Simulation summary

Calculations on TiMnV4Mo2 (space group Pmmm, #47) (1:1 superlattice) with r2SCAN yield a formation energy of -0.02 eV per atom.
With HSE06, we obtain for Hf2ZrTiN2 (space group P2/m, #10) (2:2 superlattice) an electronic density of states near the Fermi level (within about 0.4 eV) of 0.543 states/eV per atom.
Calculations on Li2TaNbO4 (space group P-3m1, #164) (2:2 superlattice) with RPA@r2SCAN yield a formation energy of -2.57 eV per atom.
With vdW-DF2, we obtain for Hg2SnGeAs2P2 (space group P-4, #81) (2:2 superlattice) a calculated energy gap of 0.00 eV.